Simulation summary

| compound | symmetry | functional | result |
|---|---|---|---|
| CaY₂Sn₉ | P4/mmm | r2SCAN | imaginary part of the dielectric constant due to interband transitions at 3 eV 11; imaginary part of the dielectric constant due to interband transitions at 5 eV 6.3 |
| BaRuN₃ | Cmcm | r2SCAN | imaginary part of the dielectric constant due to interband transitions at 3 eV 9.6; imaginary part of the dielectric constant due to interband transitions at 5 eV 4.5 |
| MgNiGa₄ | Cmcm | r2SCAN | imaginary part of the dielectric constant due to interband transitions at 0.5 eV 85; imaginary part of the dielectric constant due to interband transitions at 0.75 eV 66; imaginary part of the dielectric constant due to interband transitions at 1 eV 55; imaginary part of the dielectric constant due to interband transitions at 1.25 eV 43; imaginary part of the dielectric constant due to interband transitions at 1.5 eV 37; imaginary part of the dielectric constant due to interband transitions at 2 eV 35 |
| Rh₂Ir | I4/mmm | r2SCAN | imaginary part of the dielectric constant due to interband transitions at 3 eV 16; imaginary part of the dielectric constant due to interband transitions at 5 eV 3.9 |
| Mg₄IrAu₂ | R3̄m | r2SCAN | imaginary part of the dielectric constant due to interband transitions at 3 eV 9.0; imaginary part of the dielectric constant due to interband transitions at 5 eV 4.4 |
| CaY2ZrN4 | P2/m | r2SCAN | imaginary part of the dielectric constant due to interband transitions at 3 eV 5.3; imaginary part of the dielectric constant due to interband transitions at 5 eV 4.2 |
| ScZnGaSi | Pmmm | r2SCAN | imaginary part of the dielectric constant due to interband transitions at 3 eV 15; imaginary part of the dielectric constant due to interband transitions at 5 eV 11 |
| Zr₆NbAu | I4/mmm | r2SCAN | imaginary part of the dielectric constant due to interband transitions at 3 eV 15; imaginary part of the dielectric constant due to interband transitions at 5 eV 7.9 |
| LaCo2Al10 | Cmcm | r2SCAN | imaginary part of the dielectric constant due to interband transitions at 0.5 eV 75; imaginary part of the dielectric constant due to interband transitions at 0.75 eV 58; imaginary part of the dielectric constant due to interband transitions at 1 eV 46; imaginary part of the dielectric constant due to interband transitions at 1.25 eV 39; imaginary part of the dielectric constant due to interband transitions at 1.5 eV 38; imaginary part of the dielectric constant due to interband transitions at 2 eV 34 |
| CuAsSe₂ | Cm | r2SCAN+rVV10 | imaginary part of the dielectric constant due to interband transitions at 3 eV 11; imaginary part of the dielectric constant due to interband transitions at 5 eV 7.3 |
| Pd₇Cu₄Sn | P3̄m1 | r2SCAN | imaginary part of the dielectric constant due to interband transitions at 0.5 eV 55; imaginary part of the dielectric constant due to interband transitions at 0.75 eV 38; imaginary part of the dielectric constant due to interband transitions at 1 eV 32; imaginary part of the dielectric constant due to interband transitions at 1.25 eV 27; imaginary part of the dielectric constant due to interband transitions at 1.5 eV 21; imaginary part of the dielectric constant due to interband transitions at 2 eV 15 |
| Ba₃Au₃Zn₂ | Cmcm | r2SCAN | imaginary part of the dielectric constant due to interband transitions at 3 eV 4.6; imaginary part of the dielectric constant due to interband transitions at 5 eV 5.2 |
| TmNiAl | P6̄2m | r2SCAN | imaginary part of the dielectric constant due to interband transitions at 3 eV 14; imaginary part of the dielectric constant due to interband transitions at 5 eV 6.7 |
| Nb2Ru3Ga | Cmmm | r2SCAN | imaginary part of the dielectric constant due to interband transitions at 0.5 eV 46; imaginary part of the dielectric constant due to interband transitions at 0.75 eV 30; imaginary part of the dielectric constant due to interband transitions at 1 eV 24; imaginary part of the dielectric constant due to interband transitions at 1.25 eV 24; imaginary part of the dielectric constant due to interband transitions at 1.5 eV 26; imaginary part of the dielectric constant due to interband transitions at 2 eV 26 |
| Fe₂AuAl₃ | P4/mmm | r2SCAN | imaginary part of the dielectric constant due to interband transitions at 3 eV 14; imaginary part of the dielectric constant due to interband transitions at 5 eV 11 |
| CaZr₄Ir₅ | P4/mmm | r2SCAN | imaginary part of the dielectric constant due to interband transitions at 0.5 eV 98; imaginary part of the dielectric constant due to interband transitions at 0.75 eV 50; imaginary part of the dielectric constant due to interband transitions at 1 eV 34; imaginary part of the dielectric constant due to interband transitions at 1.25 eV 22; imaginary part of the dielectric constant due to interband transitions at 1.5 eV 17; imaginary part of the dielectric constant due to interband transitions at 2 eV 11 |
| PaTc2Ga | P4/mmm | r2SCAN | imaginary part of the dielectric constant due to interband transitions at 3 eV 23; imaginary part of the dielectric constant due to interband transitions at 5 eV 17 |
| Sc₂Pd₉Cu | P4/mmm | r2SCAN | imaginary part of the dielectric constant due to interband transitions at 0.5 eV 73; imaginary part of the dielectric constant due to interband transitions at 0.75 eV 40; imaginary part of the dielectric constant due to interband transitions at 1 eV 27; imaginary part of the dielectric constant due to interband transitions at 1.25 eV 23; imaginary part of the dielectric constant due to interband transitions at 1.5 eV 19; imaginary part of the dielectric constant due to interband transitions at 2 eV 20 |
| VMnCo4Si2 | R-3m | r2SCAN | imaginary part of the dielectric constant due to interband transitions at 0.5 eV 26; imaginary part of the dielectric constant due to interband transitions at 0.75 eV 19; imaginary part of the dielectric constant due to interband transitions at 1 eV 16; imaginary part of the dielectric constant due to interband transitions at 1.25 eV 21; imaginary part of the dielectric constant due to interband transitions at 1.5 eV 25; imaginary part of the dielectric constant due to interband transitions at 2 eV 14 |
| Ge₃As₂Te₆ | R3m | r2SCAN+rVV10 | imaginary part of the dielectric constant due to interband transitions at 3 eV 11; imaginary part of the dielectric constant due to interband transitions at 5 eV 5.2 |
| TiAuZn | P6₃/mmc | r2SCAN | imaginary part of the dielectric constant due to interband transitions at 0.5 eV 82; imaginary part of the dielectric constant due to interband transitions at 0.75 eV 39; imaginary part of the dielectric constant due to interband transitions at 1 eV 38; imaginary part of the dielectric constant due to interband transitions at 1.25 eV 39; imaginary part of the dielectric constant due to interband transitions at 1.5 eV 30; imaginary part of the dielectric constant due to interband transitions at 2 eV 21 |
| FePt₄Ag | P4/mmm | r2SCAN | imaginary part of the dielectric constant due to interband transitions at 3 eV 11; imaginary part of the dielectric constant due to interband transitions at 5 eV 5.5 |
| Ca₂Ag₃Ga₂ | C2/m | r2SCAN | imaginary part of the dielectric constant due to interband transitions at 0.5 eV 60; imaginary part of the dielectric constant due to interband transitions at 0.75 eV 59; imaginary part of the dielectric constant due to interband transitions at 1 eV 50; imaginary part of the dielectric constant due to interband transitions at 1.25 eV 40; imaginary part of the dielectric constant due to interband transitions at 1.5 eV 23; imaginary part of the dielectric constant due to interband transitions at 2 eV 13 |
| CaMg4In5 | P4/mmm | r2SCAN | imaginary part of the dielectric constant due to interband transitions at 3 eV 12; imaginary part of the dielectric constant due to interband transitions at 5 eV 1.4 |
| Rb5GaAs2 | R-3m | r2SCAN+rVV10 | imaginary part of the dielectric constant due to interband transitions at 0.5 eV 11; imaginary part of the dielectric constant due to interband transitions at 0.75 eV 6.9; imaginary part of the dielectric constant due to interband transitions at 1 eV 2.4; imaginary part of the dielectric constant due to interband transitions at 1.25 eV 1.1; imaginary part of the dielectric constant due to interband transitions at 1.5 eV 0.42; imaginary part of the dielectric constant due to interband transitions at 2 eV 0.27 |
| In₄SnTe₃ | I4/mcm | r2SCAN+rVV10 | imaginary part of the dielectric constant due to interband transitions at 3 eV 22; imaginary part of the dielectric constant due to interband transitions at 5 eV 5.0 |
| ZrNiGa | P-62m | r2SCAN | imaginary part of the dielectric constant due to interband transitions at 0.5 eV 10; imaginary part of the dielectric constant due to interband transitions at 0.75 eV 29; imaginary part of the dielectric constant due to interband transitions at 1 eV 25; imaginary part of the dielectric constant due to interband transitions at 1.25 eV 28; imaginary part of the dielectric constant due to interband transitions at 1.5 eV 25; imaginary part of the dielectric constant due to interband transitions at 2 eV 33 |
| MnCuAu₂ | P4/mmm | r2SCAN | imaginary part of the dielectric constant due to interband transitions at 3 eV 9.9; imaginary part of the dielectric constant due to interband transitions at 5 eV 4.6 |
| MgPd₆Pt | P4/mmm | r2SCAN | imaginary part of the dielectric constant due to interband transitions at 0.5 eV 95; imaginary part of the dielectric constant due to interband transitions at 0.75 eV 65; imaginary part of the dielectric constant due to interband transitions at 1 eV 48; imaginary part of the dielectric constant due to interband transitions at 1.25 eV 36; imaginary part of the dielectric constant due to interband transitions at 1.5 eV 29; imaginary part of the dielectric constant due to interband transitions at 2 eV 18 |
| Ni₂Cu₃Ga | Cmcm | r2SCAN | imaginary part of the dielectric constant due to interband transitions at 0.5 eV 67; imaginary part of the dielectric constant due to interband transitions at 0.75 eV 46; imaginary part of the dielectric constant due to interband transitions at 1 eV 38; imaginary part of the dielectric constant due to interband transitions at 1.25 eV 30; imaginary part of the dielectric constant due to interband transitions at 1.5 eV 23; imaginary part of the dielectric constant due to interband transitions at 2 eV 17 |
| V2FePt | P4/mmm | r2SCAN | imaginary part of the dielectric constant due to interband transitions at 0.5 eV 70; imaginary part of the dielectric constant due to interband transitions at 0.75 eV 58; imaginary part of the dielectric constant due to interband transitions at 1 eV 43; imaginary part of the dielectric constant due to interband transitions at 1.25 eV 33; imaginary part of the dielectric constant due to interband transitions at 1.5 eV 28; imaginary part of the dielectric constant due to interband transitions at 2 eV 23 |
| Sr2Au4In2Al | I4/mmm | r2SCAN | imaginary part of the dielectric constant due to interband transitions at 3 eV 9.0; imaginary part of the dielectric constant due to interband transitions at 5 eV 4.0 |